First-principles data

| formula | symmetry | system | method | result |
|---|---|---|---|---|
| LaYSbTe | R3m, rhombohedral | - | r²SCAN+rVV10 | density of states within about 0.4 eV of the Fermi energy 0.432 states/eV per atom |
| PtIn6 | P4/mmm | neutral In vacancy (site 1 of 3), 28-atom cell | DFT (r2SCAN) | density of states within about 0.4 eV of the Fermi energy 0.442 states/eV per atom |
| Sc4AuSeS2 | P2/m | neutral Se-on-S antisite (site 1 of 2), 32-atom cell | DFT (r2SCAN) | density of states within about 0.4 eV of the Fermi energy 0.552 states/eV per atom |
| AgCu4In | F-43m | neutral Cu-on-Ag antisite, 24-atom cell | BLYP | density of states within about 0.4 eV of the Fermi energy 0.330 states/eV per atom |
| Ba3LaS4 | P2/c | - | vdW-DF2 | density of states within about 0.4 eV of the Fermi energy 0.350 states/eV per atom |
| TaPt₂S₃Se₃ | P3m1, trigonal | - | r²SCAN+rVV10 | density of states within about 0.4 eV of the Fermi energy 0.231 states/eV per atom |
| TaSi₃C₄ | Amm2, orthorhombic | - | DFT (PBEsol) | density of states within about 0.4 eV of the Fermi energy 0.275 states/eV per atom |
| TaW₃S₇Se | Cm, monoclinic | - | HSE06+D3(BJ) | density of states within about 0.4 eV of the Fermi energy 0.189 states/eV per atom |
| Sr3PtPd8 | C2/m | - | HSE12 | density of states within about 0.4 eV of the Fermi energy 0.425 states/eV per atom |
| Fe13Si3 | Pm-3m | Os substituting for Fe (site 3 of 4), 1 in 26 | DFT-LDA | density of states within about 0.4 eV of the Fermi energy 1.076 states/eV per atom; near-E_F spin polarization 24.26 %; total spin moment per cell 39.55 Bohr magnetons; largest atomic spin magnetic moment 2.351 Bohr magnetons |
| Mg₅RhAg | P4/mmm, tetragonal | - | r²SCAN+rVV10 | density of states within about 0.4 eV of the Fermi energy 0.382 states/eV per atom |
| Zr₃Nb₃Au₂ | R32, rhombohedral | - | optB88-vdW | density of states within about 0.4 eV of the Fermi energy 0.813 states/eV per atom |
| PdCuSn₄ | Fmmm, orthorhombic | Ag substitutional on Cu (Ag(Cu)), 1/4 substitution | hybrid DFT (HSE06) | density of states within about 0.4 eV of the Fermi energy 0.349 states/eV per atom |
| PtPdNi₃ | C2/m, monoclinic | - | DFT (r2SCAN) | density of states within about 0.4 eV of the Fermi energy 1.013 states/eV per atom; near-E_F spin polarization -65.82 %; largest atomic spin magnetic moment 0.946 Bohr magnetons |
| CV2 | P-3m1 | Bi substituting for V, 5.56% Bi | r²SCAN+SOC | density of states within about 0.4 eV of the Fermi energy 0.513 states/eV per atom |
| Sr₁₂Ag₂MgIn | Cmmm, orthorhombic | - | optPBE-vdW | density of states within about 0.4 eV of the Fermi energy 1.037 states/eV per atom |